First-principles data

| compound | symmetry | system | functional | remark | result |
|---|---|---|---|---|---|
| Au₆TaMg | P4/mmm, tetragonal | +2.4% biaxial strain in the (100) plane | PET-MAD-S 1.6 (machine-learned potential) | - | energy difference ΔE with respect to the unstrained lattice 3.769 meV atom⁻¹; mean in-plane stress (negative in compression) 1.238 GPa |
| Na2CrO4 | R-3 | +0.5% biaxial strain in the (0001) plane | PET-OMat-S (machine-learned potential) | - | energy difference ΔE with respect to the unstrained lattice 0.085 meV atom⁻¹; mean in-plane stress (negative in compression) 0.176 GPa |
| PdMn₂Hf₃ | P4/mmm, tetragonal | +2% biaxial strain in the (110) plane | SevenNet-0 (machine-learned potential) | - | energy difference ΔE with respect to the unstrained lattice 6.339 meV atom⁻¹; mean in-plane stress (negative in compression) 2.972 GPa |
| Nb4V2Mo3 | P-3m1 | -1% biaxial strain in the (0001) plane | SevenNet-l3i5 (machine-learned potential) | - | energy difference ΔE with respect to the unstrained lattice 1.570 meV atom⁻¹; mean in-plane stress (negative in compression) -1.541 GPa |
| Ni3CuAl2 | P3m1 | +1.2% biaxial strain in the (11-20) plane | MACE-MPA-0 (machine-learned potential) | - | energy difference ΔE with respect to the unstrained lattice 2.850 meV atom⁻¹; mean in-plane stress (negative in compression) 3.092 GPa |
| PdTeI₂ | P2₁/m, monoclinic | +2.25% shear strain between [100] and [010] | DFT (LDA) | - | energy difference ΔE with respect to the unstrained lattice 0.922 meV atom⁻¹; τ 0.453 GPa |
| Cr₄BC | I422, tetragonal | +1.6% biaxial strain in the (001) plane, other dimensions held | MACE-MPA-0 (machine-learned potential) | - | energy difference ΔE with respect to the unstrained lattice 11.53 meV atom⁻¹; mean in-plane stress (negative in compression) 12.35 GPa |
| VAuF₆ | R3̄, rhombohedral | +2% uniaxial strain along [0001] | DFT (PBEsol) | - | energy difference ΔE with respect to the unstrained lattice 0.002 meV atom⁻¹; applied uniaxial stress (σ > 0 for tension) 0.273 GPa |
| Al₄CuCo₃ | P2/m, monoclinic | +3.6% uniaxial strain along [001], other dimensions held | PET-OMat-S (machine-learned potential) | - | energy difference ΔE with respect to the unstrained lattice 12.32 meV atom⁻¹; applied uniaxial stress (σ > 0 for tension) 8.556 GPa |
| rutile MgF2 | P42/mnm | +3% biaxial strain in the (110) plane, other dimensions held | DFT (r2SCAN) | - | energy difference ΔE with respect to the unstrained lattice 15.63 meV atom⁻¹; mean in-plane stress (negative in compression) 7.154 GPa |
| NiCo₂Ti₃Si₃ | Cm, monoclinic | +0.75% biaxial strain in the (001) plane | SevenNet-0 (machine-learned potential) | - | energy difference ΔE with respect to the unstrained lattice 0.806 meV atom⁻¹; mean in-plane stress (negative in compression) 1.184 GPa |
| Al₆Cu₂CoIr | P3m1, trigonal | +4.5% shear strain between [0001] and [1-100] | MACE-MPA-0 (machine-learned potential) | - | energy difference ΔE with respect to the unstrained lattice 6.799 meV atom⁻¹; τ 3.236 GPa |
| KSnAs | P63mc | -1% biaxial strain in the (10-10) plane | PET-MAD-S 1.6 (machine-learned potential) | - | energy difference ΔE with respect to the unstrained lattice 1.053 meV atom⁻¹; mean in-plane stress (negative in compression) -0.547 GPa |
| InAlGa₄N₆ | R3, rhombohedral | +2% biaxial strain in the (11-20) plane | GFN1-xTB (tight binding) | - | energy difference ΔE with respect to the unstrained lattice 6.039 meV atom⁻¹; mean in-plane stress (negative in compression) 3.510 GPa |
| ZrTa2Fe3 | P4/mmm | +2.4% biaxial strain in the (001) plane, other dimensions held | DFT (PBEsol) | doubtful | energy difference ΔE with respect to the unstrained lattice 23.15 meV atom⁻¹ |
| RhNiV₂ | Cmcm, orthorhombic | +2% uniaxial strain along [100] | MACE-MPA-0 (machine-learned potential) | - | energy difference ΔE with respect to the unstrained lattice 0.602 meV atom⁻¹; applied uniaxial stress (σ > 0 for tension) 0.754 GPa |
| PtSnTiTe₆ | Cm, monoclinic | -3.6% biaxial strain in the (010) plane | r²SCAN+rVV10 | doubtful: two programs disagree under rev-vdW-DF2 | energy difference ΔE with respect to the unstrained lattice 15.46 meV atom⁻¹ |
| Cu₁₃Pd₂ | P1̄, triclinic | -1.5% biaxial strain in the (001) plane | PET-OMat-S (machine-learned potential) | - | energy difference ΔE with respect to the unstrained lattice 3.129 meV atom⁻¹; mean in-plane stress (negative in compression) -2.790 GPa |
| Bi₂Ba₂O₅ | Ima2, orthorhombic | -4.5% biaxial strain in the (001) plane, other dimensions held | DFT (PBEsol) | - | energy difference ΔE with respect to the unstrained lattice 45.63 meV atom⁻¹; mean in-plane stress (negative in compression) -9.199 GPa |
| BN | Fmm2, orthorhombic | +4.5% shear strain between [100] and [010] | GFN1-xTB (tight binding) | - | energy difference ΔE with respect to the unstrained lattice 0.039 meV atom⁻¹; τ 0.035 GPa |
| Cu₃Co₄ | I4/mmm, tetragonal | -3% uniaxial strain along [100] | MACE-MPA-0 (machine-learned potential) | - | energy difference ΔE with respect to the unstrained lattice 7.119 meV atom⁻¹; applied uniaxial stress (σ > 0 for tension) -7.035 GPa |
| Nb3Si2 | P4/mbm | -3% biaxial strain in the (110) plane | PET-OMat-S (machine-learned potential) | - | energy difference ΔE with respect to the unstrained lattice 31.04 meV atom⁻¹; mean in-plane stress (negative in compression) -10.67 GPa |
| NiCo₂Fe₅ | I4/mmm, tetragonal | -1% biaxial strain in the (001) plane | PET-OMat-S (machine-learned potential) | - | energy difference ΔE with respect to the unstrained lattice 1.099 meV atom⁻¹; mean in-plane stress (negative in compression) -1.497 GPa |
| HfZrI4Cl2 | C2 | +2% biaxial strain in the (001) plane, other dimensions held | DFT (LDA) | - | energy difference ΔE with respect to the unstrained lattice 1.485 meV atom⁻¹; mean in-plane stress (negative in compression) 0.444 GPa |
| ordered GaAs₀.₄Sb₀.₆ | R3m, rhombohedral | +1.5% biaxial strain in the (0001) plane, other dimensions held | CHGNet 0.3.0 (machine-learned potential) | - | energy difference ΔE with respect to the unstrained lattice 2.668 meV atom⁻¹; mean in-plane stress (negative in compression) 0.999 GPa |
| ordered In₀.₆Ga₀.₄Sb | I4̄m2, tetragonal | +3% shear strain between [110] and [001] | DFT (r2SCAN) | - | energy difference ΔE with respect to the unstrained lattice 2.992 meV atom⁻¹; τ 0.983 GPa |
| Pd₇Fe | Fm3̄m, cubic | +0.75% biaxial strain in the (110) plane | MEAM (force field) | - | energy difference ΔE with respect to the unstrained lattice 1.250 meV atom⁻¹; mean in-plane stress (negative in compression) 1.839 GPa |
| Ti₃La₄O₁₂ | R3̄, rhombohedral | -0.8% biaxial strain in the (0001) plane | DFT (r2SCAN) | - | energy difference ΔE with respect to the unstrained lattice 1.920 meV atom⁻¹; mean in-plane stress (negative in compression) -2.856 GPa |
| B1 YN | - | -0.75% uniaxial strain along [001] | DFT (r2SCAN) | - | energy difference ΔE with respect to the unstrained lattice 0.795 meV atom⁻¹; applied uniaxial stress (σ > 0 for tension) -2.354 GPa |
| Sr3Ta2O8 | R-3m | +1% uniaxial strain along [1-100] | DFT (PBEsol) | - | energy difference ΔE with respect to the unstrained lattice 0.270 meV atom⁻¹; applied uniaxial stress (σ > 0 for tension) 0.721 GPa |
| β-V₂Mg₂O₇ | - | -3% biaxial strain in the (001) plane | PET-OMAD-S (machine-learned potential) | - | energy difference ΔE with respect to the unstrained lattice 11.37 meV atom⁻¹; mean in-plane stress (negative in compression) -4.877 GPa |
| Au₃AlO₆ | C2/m, monoclinic | -1% uniaxial strain along [010] | DFT (r2SCAN) | - | energy difference ΔE with respect to the unstrained lattice 0.998 meV atom⁻¹; applied uniaxial stress (σ > 0 for tension) -2.395 GPa |